DFT results

Formula & Symmetry & System & Method & Remark & Result \\
\hline
P42/nmc ZrO2 with 1.56% of the anion sites occupied by N and 1.56% by Cl & - & Zr32O62NCl periodic cell, no epitaxial constraint, relaxed lattice & r²SCAN+rVV10 & this method missed its lab check & relative energy (polar Pca2_1 phase = 0) 40.0 meV per formula unit \\
monoclinic HfO2 & #14 & In-In pair (InHf–InHf), charge -1, spin 1/2, about C1 symmetry, nucleus: Hf with 7 O at 2.01 to 2.26 Å, 3.65 Å from the atom with the most spin & hybrid DFT (HSE06) & this charge is never the stable one; the isotropic part lacks core polarization & hafnium-177 hyperfine interaction tensor eigenvalue closest to zero -1.67 MHz; intermediate-magnitude principal value of the ¹⁷⁷Hf hyperfine tensor -1.74 MHz; principal component of A(¹⁷⁷Hf) with the largest absolute value -1.80 MHz \\